r2SCAN meta-GGA predicts that Nb3VSn2C2 (P3m1) has a mean Bader basin volume (Nb) of 13.8 Å³, a mean Bader basin volume (V) of 9.9 Å³, a mean Bader basin volume (Sn) of 24.0 Å³ and a mean Bader basin volume (C) of 11.6 Å³.

r2SCAN meta-GGA predicts that Y₃S₄ (Cmmm) has a mean Bader basin volume (Y) of 14.7 Å³ and a mean Bader basin volume (S) of 30.9 Å³.

r2SCAN meta-GGA predicts that K3TmSc2S6 (C2/m) has a mean Bader basin volume (K) of 20.5 Å³, a mean Bader basin volume (Tm) of 14.3 Å³, a mean Bader basin volume (Sc) of 10.4 Å³ and a mean Bader basin volume (S) of 31.3 Å³.

r2SCAN+rVV10 predicts that KAg3Te2 (C2/m) has a mean Bader basin volume (K) of 22.7 Å³, a mean Bader basin volume (Ag) of 20.3 Å³ and a mean Bader basin volume (Te) of 39.4 Å³.

r2SCAN meta-GGA gives CdSnF₆ (R3̄) a mean Bader basin volume (Cd) of 14.3 Å³, a mean Bader basin volume (Sn) of 9.2 Å³ and a mean Bader basin volume (F) of 15.9 Å³.

r2SCAN meta-GGA predicts that ZnTeO₄ (Pnc2) has a mean Bader basin volume (Zn) of 8.8 Å³, a mean Bader basin volume (Te) of 8.7 Å³ and a mean Bader basin volume (O) of 12.2 Å³.

r2SCAN meta-GGA gives La12CuIn3 (P4/mmm) a mean Bader basin volume (La) of 29.8 Å³, a mean Bader basin volume (Cu) of 30.2 Å³ and a mean Bader basin volume (In) of 40.8 Å³.

r2SCAN meta-GGA predicts that Ag₂PdF₈ (P2₁/c) has a mean Bader basin volume (Ag) of 15.0 Å³, a mean Bader basin volume (Pd) of 10.4 Å³ and a mean Bader basin volume (F) of 12.5 Å³.

r2SCAN+rVV10 predicts that C4H3BrO4 (P-1) has a mean Bader basin volume (C) of 7.5 Å³, a mean Bader basin volume (H) of 2.9 Å³, a mean Bader basin volume (O) of 16.1 Å³ and a mean Bader basin volume (Br) of 33.0 Å³.

r2SCAN meta-GGA gives SrRh₂Zn₂ (I4/mmm) a mean Bader basin volume (Sr) of 18.0 Å³, a mean Bader basin volume (Rh) of 23.1 Å³ and a mean Bader basin volume (Zn) of 15.2 Å³.

r2SCAN+rVV10 gives CsRb₂CeI₈ (P2/m) a mean Bader basin volume (Cs) of 42.4 Å³, a mean Bader basin volume (Rb) of 28.5 Å³, a mean Bader basin volume (Ce) of 20.4 Å³ and a mean Bader basin volume (I) of 50.9 Å³.

r2SCAN meta-GGA predicts that MoZn₆ (Fm3̄m) has a mean Bader basin volume (Mo) of 17.0 Å³ and a mean Bader basin volume (Zn) of 15.6 Å³.